DFT results

otherwise hydrogen-terminated Si(110) surface, reaction C2H2(g) → C2H2* (addition to dangling bonds; one C atom bonds to each site) at two top atoms that surface each other across a trough (bare Si and bare Si), 1.25 nm² cell; r²SCAN+rVV10; distance between C and Si at the transition state, the shorter of two bonds the reaction forms 2.71 angstrom; TS bond distance C-Si, longer of the two bonds formed in the reaction 5.04 angstrom; lower bound on the imaginary frequency of the transition state 184 cm-1